First-principles data

zinc-blende Si₀.₅Ge₀.₅, nickel substitutional on silicon, an ordered alloy, charge -2, spin 1, about C3v symmetry, nucleus: Ge with 1 Ni at 2.33 Å and 3 Si at 2.39 to 2.41 Å, 2.33 Å from the atom with the most spin, mean of 3 alike | hybrid DFT (HSE06) (remark: the isotropic part lacks core polarization) | principal ⁷³Ge hyperfine value (smallest in size): -30.9 MHz | principal ⁷³Ge hyperfine value (middle in size): -31.1 MHz | principal ⁷³Ge hyperfine value (largest in size): -34.8 MHz
argutite (GeO₂), cadmium substitutional on germanium, charge -1, spin 1/2, about D2h symmetry, nucleus: Ge with 6 O at 1.79 to 1.93 Å, 3.48 Å from the atom with the most spin, mean of 4 alike | hybrid DFT (HSE06) (remark: the isotropic part lacks core polarization) | principal ⁷³Ge hyperfine value (smallest in size): 0.58 MHz | principal ⁷³Ge hyperfine value (middle in size): 0.67 MHz | principal ⁷³Ge hyperfine value (largest in size): 0.71 MHz
diamond-cubic Ge (Fd3̄m, #227), vacancy-fluorine pair (V_Ge–Fᵢ), at the measured lattice, charge 0, spin 1/2, about Cs symmetry, nucleus: Ge with 4 Ge at 2.44 to 2.46 Å, 4.03 Å from the atom with the most spin, mean of 2 alike | hybrid DFT (HSE06) (remark: sensitive to the k-mesh; the isotropic part lacks core polarization) | principal ⁷³Ge hyperfine value (smallest in size): -15.3 MHz | principal ⁷³Ge hyperfine value (middle in size): -15.8 MHz | principal ⁷³Ge hyperfine value (largest in size): -20.8 MHz